DFT results

Calculations on VNi4P2 [P42/mnm, tetragonal] with r2SCAN yield a volume of 11 Å³/atom.
With r2SCAN, we obtain for CuNi5S8 [F-43m, cubic] a volume of 15 Å³/atom.